{"formula": "Al2CuGa2Ge8Li3N16", "sg": "P1", "xc": "HSE", "theoretical smallest direct gap [eV]": 2.71, "theoretical band gap including spin-orbit coupling [eV]": 2.68}
{"formula": "Co-Al compound Co2Al9", "sg": "P21/c", "xc": "r²SCAN", "D_calc [g/cm³]": 3.71, "ΔE vs. competing phases [meV atom⁻¹]": -17, "E_coh [eV atom⁻¹]": 4.08, "DOS(E_F) [per eV per atom]": 0.23, "expt.": "density = 3.67 g/cm³ (monoclinic), cohesive energy = 3.88 eV per atom (derived from measured elemental cohesive energies and formation heat)"}
{"formula": "V-Ni-Zn compound V3Ni10Zn", "sg": "C2/m", "case": "(001) facet", "xc": "RPBE", "remark": "on (001), C next to Ni, O to Ni and Zn", "E_ads(dissociated CO2, adjacent fragments, RPBE) [eV]": 0.34}
{"formula": "BaNd4Os5Si15", "sg": "I4", "xc": "r²SCAN", "D_calc [g/cm³]": 7.59, "ΔE vs. competing phases [meV atom⁻¹]": 66, "DOS(E_F) [per eV per atom]": 0.32}
{"formula": "In6IrLi9MgPd7 (11-1) surface", "sg": "P2", "xc": "r2SCAN+rVV10", "surface energy per unit area [J/m²]": 1.1}
{"formula": "Mn6Ni16Si7", "sg": "Fm-3m", "xc": "r²SCAN", "magnetic moment per atom [μB/atom]": 0.0}
{"formula": "tantalum niobium carbide (TaNbC2)", "sg": "P-3m1", "xc": "a learned potential, on a structure that the potential relaxed and DFT didn't", "volume after relaxation with a machine-learning interatomic potential instead of DFT [A^3/atom]": 11.63, "E_f (MLIP energy and geometry, not DFT-relaxed) [eV atom⁻¹]": -0.325, "MLIP energy above competing phases (MLIP-relaxed structure, no DFT relaxation) [meV atom⁻¹]": 407}
{"formula": "B2BeC2", "sg": "Pmmn", "xc": "r²SCAN", "magnetic moment per atom [μB/atom]": 0.0}
{"formula": "barium lanthanum yttrium oxide (BaLaY4O8)", "sg": "Amm2", "xc": "r²SCAN", "atomic volume [A^3/atom]": 15}
{"formula": "Cl3Cu3I3Tm", "sg": "P-31m", "xc": "r²SCAN", "remark": "4f moments left out", "magnetic moment per atom [μB/atom]": 0.0}
{"formula": "magnesium thallium arsenide (MgTlAs)", "sg": "P4/nmm", "xc": "r²SCAN", "E_f [eV atom⁻¹]": -0.4}
{"formula": "L12 Au3Ni", "xc": "r²SCAN", "E_f [eV atom⁻¹]": 0.1}
{"formula": "lead germanide (PbGe51)", "sg": "R3", "case": "(21-31) facet", "xc": "r²SCAN", "remark": "may be polar", "surface energy per unit area [J/m²]": 1.1}
{"formula": "C3Hf2LiS6Ti4", "sg": "C2/m", "xc": "r²SCAN", "E_f [eV atom⁻¹]": -1.4}
{"formula": "B2S4Sr", "sg": "Cccm", "xc": "r²SCAN", "E_f [eV atom⁻¹]": -1.1}
{"formula": "scandium copper antimonide (ScCuSb)", "sg": "P63mc", "case": "(10-10) facet", "xc": "GGA-PBEsol", "surface energy per unit area [J/m²]": 1.2}
{"formula": "Mg9P20PdSi10", "sg": "I-4", "xc": "r²SCAN", "D_calc [g/cm³]": 2.48, "ΔE vs. competing phases [meV atom⁻¹]": 25, "E_coh [eV atom⁻¹]": 3.84}
{"formula": "TlLu3V4O16", "sg": "P-4m2", "xc": "r²SCAN", "E_f [eV atom⁻¹]": -2.9}
{"formula": "cesium calcium oxide (Cs2CaO2)", "sg": "Ibam", "xc": "r2SCAN+U ΔSCF, scaled to measurement", "estimated position of the lowest-energy 4f–5d absorption of trivalent cerium [eV]": 1.97}
{"formula": "Hf5Ge2Si3O20", "sg": "I41/amd", "xc": "r²SCAN", "D_calc [g/cm³]": 7.18, "ΔE vs. competing phases [meV atom⁻¹]": 16, "E_coh [eV atom⁻¹]": 6.87}
{"formula": "RhBi4", "sg": "Im-3m", "xc": "r²SCAN", "atomic volume [A^3/atom]": 30}
{"formula": "La-In compound LaIn2", "sg": "Imma", "case": "(001) facet", "xc": "r²SCAN", "surface energy per unit area [J/m²]": 0.8}
{"formula": "AlCaN3Si", "sg": "Cc", "xc": "r²SCAN", "E_f [eV atom⁻¹]": -1.5}
{"formula": "BaGeMg3N4", "sg": "I4/m", "xc": "HSE", "theoretical smallest direct gap [eV]": 3.22}